DFT results

Task: estimate the PET-OMAD-S (machine-learned potential) result for ZrSi2 (P21/m).
Answer: K0 126 GPa

Task: estimate the r2SCAN+SOC result for MgIr4Zn2Ga (P4/mmm).
Answer: density of electronic states g(E) within roughly 0.4 eV on either side of the Fermi level 0.561 states/eV per atom

Q: What does r2SCAN+SOC give for the (100) face of tetragonal TaSiP (P4/nmm) (6.8 Å film)?
A: The density of electronic states g(E) within roughly 0.2 eV on either side of the Fermi level is 0.436 states/eV per atom.

Q: What does optPBE-vdW give for tetragonal Nb3Ru5B2 (P4/mbm)?
A: The density of electronic states g(E) within roughly 0.4 eV on either side of the Fermi level is 0.332 states/eV per atom.